DFT results

Task: estimate the hybrid DFT (HSE06) result for an O vacancy near the interface of amorphous HfO2 on amorphous Al2O3 (0.9 Å into the amorphous HfO2 from interface 1, at a site bonded to 1 Al + 2 Hf) (remark: one site in one model).
Answer: total spin magnetization in charge state 0 0.00 μB and d_min(Al-Hf) across the vacancy, q = 0 3.13 Å